crystal & space group & system & functional & remark & result \\
\hline
Ti₃MoSi₈ & Amm2 & - & DFT-r2SCAN & - & density 4.555 g/cm³; mean distance to the nearest neighbour 2.482 Å; lattice constant a 7.134 Å; lattice constant b 3.502 Å; lattice constant c 13.54 Å; mean distance from the Mo site to its 10 nearest neighbours 2.673 Å \\
ZrSi₂O₆ & C2 & - & DFT-HSE06 & - & calculated band gap 6.81 eV \\
Sr₃Hf₂TaO₉ & P4/mmm & - & MACE-MPA-0 (machine-learned potential) & - & shear modulus (Hill average) 88.58 GPa; Young's modulus (Hill average) 225.8 GPa; elastic constant C11 337.9 GPa; elastic constant C12 79.22 GPa; elastic constant C13 82.31 GPa; elastic constant C33 337.4 GPa \\
PdCoOS & R3m & +2% equibiaxial strain in (11-20) & DFT-PBEsol & doubtful & density of states within about 0.2 eV of the Fermi level 0.476 states/eV per atom \\
Sb₂POCl & P4/nmm & - & DFT-PBEsol & - & density of states within about 0.2 eV of the Fermi level 0.186 states/eV per atom \\
indium(III) nitride & - & +2% equibiaxial strain in (0001) & PET-OMat-S+D3(BJ) (machine-learned potential) & - & energy relative to the unstrained cell 9.068 meV/atom; mean in-plane stress, positive in tension 4.503 GPa \\
CdZnF₄ & - & sheet, uniaxial strain of +1.2% parallel to the shortest primitive vector & DFT-PBEsol & - & energy relative to the unstrained cell 0.453 meV/atom; uniaxial stress, positive in tension 0.494 N/m \\
WMo₃S₈ & Imm2 & - & PET-OMat-S+D3(BJ) (machine-learned potential) & - & volume 17.5 Å³ per atom \\
Ge₄SSe₂Te & Pm & uniaxial strain ∥ [100]: +3.6% & rev-vdW-DF2 & - & volume 24.5 Å³ per atom \\
Ti₂MoN₃ & Immm & - & DFT-PBE & - & density of states within about 0.2 eV of the Fermi level 0.469 states/eV per atom \\
La₂GaAlO₆ & P4/mmm & - & DFT-PBEsol & - & lattice constant a 3.819 Å; lattice constant c 7.640 Å; density 7.012 g/cm³; mean distance to the nearest neighbour 2.049 Å \\
TaNbCN & P3m1 & - & PET-OMat-S (machine-learned potential) & - & lowest optical phonon at the zone centre (negative if imaginary) 62.72 cm⁻¹ \\
CaZnF2I2 & R-3m & - & PBEsol+D3 & - & calculated band gap 2.91 eV \\
Zn₆S₂Se₃Te & P3m1 & - & MACE-MPA-0 (machine-learned potential) & - & volume 23.5 Å³ per atom \\
WMoO₆ & Cmcm & ordered Cmcm structure with 67% unlike-atom pairs & PET-OMat-S (machine-learned potential) & - & volume 14.3 Å³ per atom \\
ZnCr2O2Se2 & Cm & spins alternating (010) planes & PBEsol+U & doubtful: it includes the strain energy of another functional's geometry & energy relative to the ferromagnetic start 68.75 meV per Cr atom \\
Si5GeP8 & Pm & +1.5% biaxial strain in the (010) plane & DFT-PBE & - & density of states within about 0.4 eV of the Fermi level 0.153 states/eV per atom; energy relative to the unstrained cell 3.822 meV/atom; mean in-plane stress, positive in tension 1.928 GPa \\
Ge₄Se₃Te & Pm & - & GW (G0W0@PBE) & - & calculated band gap 0.87 eV \\
Cd₃ZnS₂Se₂ & R3m & - & DFT-PBEsol & - & calculated smallest direct gap 0.527 eV \\
Ge₄SSe₃ & Pm & uniaxial strain ∥ [001]: -0.5% & rev-vdW-DF2 & - & lattice constant a 4.379 Å; lattice constant b 3.838 Å; lattice constant c 10.83 Å; density 5.106 g/cm³; mean distance to the nearest neighbour 2.542 Å; shortest distance from Se to its first shell of neighbours 2.584 Å \\
ZrSn₃S₈ & R-3m & - & LDA (VWN) & - & calculated smallest direct gap 0.553 eV \\
RbLiTa₂O₆ & R32 & - & MACE-MPA-0 (machine-learned potential) & - & volume 12.8 Å³ per atom \\
GST-124 & - & sheet & DFT-PBEsol & - & hole mass (harmonic mean over directions) 0.220 m_e; mean in-plane Young's modulus of the sheet 88.09 N/m \\
spinel nickel cobalt sulphide & - & - & MACE-MPA-0 (machine-learned potential) & - & volume 14.6 Å³ per atom \\